First-principles data

Q: What does r²SCAN give for IrAl8 (space group I4/mmm) (at 20 GPa)?
A: The change in cell volume is -11.98 %.

Task: estimate the PET-OMat-S (machine-learned potential) result for Sr2Au10AlGa (space group P-4m2) (uniaxial strain ∥ [001]: -3%).
Answer: volume per atom 20.1 A^3/atom

Q: What does PBEsol give for Y3Co7Ni2 (space group R-3m)?
A: The volume per atom is 13.8 A^3/atom.

Task: estimate the r²SCAN result for Zn2SeO (space group P-4m2).
Answer: bulk modulus B0 96 GPa